First-principles data

| compound | space group | case | method | remark | me* [m0] | lab value |
|---|---|---|---|---|---|---|
| La₂Y₃ScSe₉ | P3m1 | - | MS1 | doubtful | 0.79 | - |
| NaCdBr₃ | R3̄ | - | GGA-PBEsol | - | 0.29 | - |
| Ca₂Ta₂O₇ | Fd3̄m | ε = +1.6% along [111], all other strain components zero | HSE06 | - | 0.71 | - |
| RbSrRhF₆ | F4̄3m | - | WC | - | 1.89 | - |
| InAl₃As₂P₂ | P3m1 | -1.5% uniaxial strain parallel to [112̄0] | r²SCAN | - | 0.38 | - |
| PbCd₃S₄ | Pm | +2.25% biaxial (001) strain at constant perpendicular cell length | TM | doubtful: it relaxed to a cell whose proportions differ from the given one's by over 8% | 0.35 | - |
| LaInGeN₂O₂ | P3m1 | - | MS-PBEl | - | 0.36 | - |
| TlPbI₂Br | Pmmm | P = 2 GPa | LDA | - | 0.51 | - |
| Ag₂SiSSe₂ | Cmc2₁ | - | r²SCAN | - | 0.19 | - |
| Cs₂Rb₂AgAuP₂ | C2 | [010]–[100] shear strain: +3.6% | TASK | - | 0.51 | - |
| CsYHgSe3 | Cmcm | -0.75% uniaxial strain along [010] | GGA-PBEsol | - | 0.21 | - |
| Ba₄TaNbO₉ | P3c1 | - | r²SCAN | - | 1.62 | - |
| C₁₄H₁₂Ag₂F₆N₄O₄ | P1̄ | - | optPBE-vdW | doubtful | 4.46 | - |
| Ba₃La₃InO₉ | R3 | - | SCAN+rVV10 | - | 0.49 | - |
| C₂F₆Se | P2₁/m | P = 3 GPa | rev-vdW-DF2 | - | 1.88 | - |
| BeZn₄Se₅ | I4̄ | - | TASK | - | 0.19 | - |
| SrPtI₆ | R3̄m | - | HSE06+D3 | doubtful | 0.18 | - |
| CsNaZnS₂ | C2/c | -3% uniaxial strain parallel to [100] | GGA-PBEsol | - | 0.25 | - |
| Al₂Ga₂S₅Se | C2 | biaxially strained by +0.75% in the (001) plane | r²SCAN | - | 0.46 | - |
| Ba2SeH2 | I4/mmm | -1.6% uniaxial strain along [100] | WC | - | 0.43 | - |
| C₃H₉ClSi | P2₁/m | biaxially strained by +1% in the (100) plane | rVV10 | - | 0.53 | - |
| Si₃Ge₅O₁₆ | P1 | P = 1.5 GPa | GGA-PBEsol | - | 0.44 | - |
| fcc Ar | - | - | HISS | - | 0.61 | electron mass 0.45 m_e (solid, from Wannier series of methyl iodide impurity, impurity absorption spectra) |
| SnGe₂SiO₈ | Cmmm | - | LDA | - | 0.26 | - |